- indium metaphosphate (InP3O9) (space group Cc, #9): r2SCAN largest Pockels coefficient 0.99 pm/V, largest n3r 4.04 pm/V, largest n3r over the permittivity along the field 0.76 pm/V
- Sc2InIrO8 (space group Cmmm, #65), T = 300 K: r2SCAN frequency below which heat is carried (50%) 67 cm-1, frequency below which heat is carried (90%) 184 cm-1
- Mg2VO3 (space group P-3m1): r2SCAN+U net moment 0.00 μB/atom
- Hg2CdTe2S (space group Cmc2_1, #36): r2SCAN with spin–orbit coupling (remark: The undoped crystal's own electrons and holes change the coefficient by 10 μV/K or more up to 10¹⁸ per cm³ at 300 K, up to 10¹⁹ at 600 K and up to 10²⁰ at 900 K, and the second set's often at heavier doping and lower temperature too. Those values, of which some even have their sign reversed, hang on the gap, and on giving electrons and holes the same relaxation time. r2SCAN usually makes a gap too narrow. HSE06 gives these bands a gap of 0.47 eV) undoped Seebeck coefficient (c, 300 K) -159 μV/K, undoped Seebeck coefficient (c, 600 K) -118 μV/K, undoped Seebeck coefficient (c, 900 K) -103 μV/K
- Ba2BN2F (space group Pnma, #62): HSE06 electronic permittivity 3.48, refractive index 1.87, birefringence 0.119, reflectance below the gap 0.091, electronic polarisability 12.7 Å³ per formula unit
- lanthanum disulphide (LaS2) (space group Pnma, #62): HSE06 with spin–orbit coupling undoped carriers of each sign (900 K) 2.7e+16 per cm³
- Ca5Pt2 (space group C2/c, #15): r2SCAN rms displacement along one axis at 298 K (Ca) 0.121 Å, rms displacement along one axis at 298 K (Pt) 0.117 Å
- AgSb5O13 (space group Cmcm): r2SCAN vibrational free energy (50 K) 71 meV/atom, vibrational free energy (100 K) 70 meV/atom, vibrational free energy (200 K) 60 meV/atom, vibrational free energy (298 K) 44 meV/atom, vibrational free energy (600 K) -42 meV/atom, vibrational free energy (1000 K) -210 meV/atom
- Hg3S2F2 (space group I2_13, #199): r2SCAN powder d 0.53 pm/V, largest d with pump and harmonic polarised alike 0.72 pm/V, refractive index 2.292, Miller ratio 0.007 pm/V
- defect chalcopyrite mercury gallium sulfide (space group I-4, #82), T = 300 K: r2SCAN median free path (heat carriers) 92 nm, median speed (heat carriers) 2.0 km/s, median lifetime (heat carriers) 51 ps
- La6IrO12 (space group R-3), at 300 K: r2SCAN lattice thermal conductivity (a) 3.7 W/(m K), lattice thermal conductivity (b) 3.7 W/(m K), lattice thermal conductivity (c) 4.7 W/(m K)
- NaPrO2 (space group I4_1/amd, #141): r2SCAN highest mode slope 3.5 cm-1/GPa, highest mode Gruneisen parameter 0.70, least Gruneisen parameter of modes from 50 cm-1 -1.1, bulk modulus 78 GPa
- AgInGeS4 (space group I-4, #82): r2SCAN and r2SCAN+rVV10 refractive indices for light polarised (across c) 2.399, refractive indices for light polarised (along c) 2.398
- BaLaCuO2(BO3) (space group P4bm, #100), T = 300 K: r2SCAN lattice thermal conductivity within one 100 nm grain (a) 2.4 W/(m K), lattice thermal conductivity within one 100 nm grain (b) 2.4 W/(m K), lattice thermal conductivity within one 100 nm grain (c) 1.1 W/(m K)
- CsP7 (space group Pbcm, #57), T = 600 K: r2SCAN+rVV10 frequency below which heat is carried (50%) 113 cm-1, frequency below which heat is carried (90%) 265 cm-1
- cadmium silicon diphosphide (CdSiP2) (space group I-42d, #122), n-type conduction: PBEsol on HSE06 bands with spin–orbit coupling highest phonon energy 62 meV